[r²SCAN+rVV10] clean c(4×4)α-reconstructed GaAs(001) surface, reaction H2O(g) → OH* + H* (dissociative adsorption; OH goes to the Ga atom and H to the As atom) at the two atoms of one dimer (bare Ga and bare As), for the centre dimer of a block in a cell of 1.28 nm²: TS distance between the O and Ga atoms that become bonded = 1.91 Å, TS distance between the H and As atoms that become bonded = 1.66 Å, TS bond length of the O–H bond that is cleaved = 1.53 Å, lower bound on the TS imaginary frequency = 1014 cm-1